Computed values

r2SCAN+rVV10 run on monoclinic (P21/c) ZrO2 with Y on 12.5% of the cation sites and compensating vacancies on 3.12% of the O sites, with the dopants filling adjacent cation planes in turn, normal to the polar phase's a axis, relaxed lattice, Zr28Y4O62 simulation cell finished: average Z*_Born(Y) = 3.89 e, average Z*_Born(Zr) = 5.24 e, average Z*_Born(O) = -2.62 e
r2SCAN+rVV10 run on Y,Ti-codoped t-Hf0.5Zr0.5O2 (P42/nmc) with 12.5% Y and 6.25% Ti on the cation sublattice and 3.12% of O sites vacant for charge compensation, cell and ions relaxed to zero stress, single Hf13Zr13Y4Ti2O62 SQS cell (remark: the tetragonal cell is distorted, and is tetragonal only on average) finished: average Z*_Born(Y) = 3.97 e, average Z*_Born(Hf) = 5.25 e, average Z*_Born(Zr) = 5.36 e, average Z*_Born(Ti) = 4.58 e, average Z*_Born(O) = -2.63 e
r2SCAN+rVV10 run on tetragonal (P42/nmc) HfO2 with Y on 6.25% of the cation sites and Ta on 6.25% of the cation sites, stress-free, one quasi-random Hf28Y2Ta2O64 cell (remark: the tetragonal cell is distorted, and is tetragonal only on average) finished: average Z*_Born(Y) = 4.00 e, average Z*_Born(Hf) = 5.27 e, average Z*_Born(Ta) = 6.18 e, average Z*_Born(O) = -2.62 e
r2SCAN+rVV10 run on Y,Gd-codoped polar orthorhombic (Pca2_1) Hf0.5Zr0.5O2 with Y on 3.12% and Gd on 3.12% of the cation sites and compensating vacancies on 1.56% of the O sites, cell and ions relaxed to zero stress, single Hf15Zr15YGdO63 SQS cell finished: average Z*_Born(Y) = 3.99 e, average Z*_Born(Hf) = 5.22 e, average Z*_Born(Zr) = 5.29 e, average Z*_Born(Gd) = 4.02 e, average Z*_Born(O) = -2.63 e